DFT results

- mercury aluminum bromide (HgAl<sub>2</sub>Br<sub>8</sub>) (space group C2/m): r2SCAN+rVV10 atomic volume 31.7 Å³ per atom
- Mg2Pt3In (space group Cmmm): r2SCAN meta-GGA atomic volume 16.2 Å³ per atom
- Y<sub>4</sub>CSe<sub>2</sub>S (space group P2/m): r2SCAN meta-GGA atomic volume 21.4 Å³ per atom
- Nb3BP (space group Cmcm): r2SCAN meta-GGA atomic volume 14.6 Å³ per atom